Computed values

compound	space group	system	functional	electron affinity [eV]	measured
SnO<sub>2</sub>	-	two-dimensional crystal	r²SCAN	5.35	-
TiO2	Pnma	(001) surface, 4.5 Å film	GGA-PBEsol	4.19	TiO2 (phase not stated): electron affinity 4.1 eV (from conduction band minimum versus vacuum)
tetragonal CsSrCl<sub>3</sub>	-	(100) surface plane, film 3.9 angstroms in thickness	MS1	1.75	-
cubic CeO<sub>2</sub>	-	(111) surface plane, film 12.5 angstroms in thickness	GGA-PBEsol	4.37	CeO2 (Fm-3m): electron affinity 4 eV (from conduction band minimum versus vacuum)
Zr<sub>2</sub>N<sub>2</sub>O	I4/mmm	(100) surface plane, film 10.0 angstroms in thickness	r²SCAN	2.39	-
B<sub>2</sub>PSb	R3m	(11-20) surface plane, film 8.6 angstroms in thickness	GGA-PBEsol	4.81	-
CsInBiH	P3m1	(11-20) surface plane, film 7.1 angstroms in thickness	AM05	2.26	-
AgBSe<sub>2</sub>	P-1	two-dimensional crystal, layer count 1	DFT-LDA	4.19	-
Sn3S4Se2	C2/m	sheet, 1 layer	DFT-LDA	5.33	-
SrPtH<sub>4</sub>	Immm	(001) surface plane, film 3.5 angstroms in thickness	HSEsol	3.93	-
PbSnSe<sub>2</sub>	Cmmm	(001) surface plane, film 15.1 angstroms in thickness	BEEF-vdW	3.90	-
NaGaO<sub>2</sub>	-	film with its surfaces parallel to the (010) planes, film thickness ~7 Å	r²SCAN	3.03	-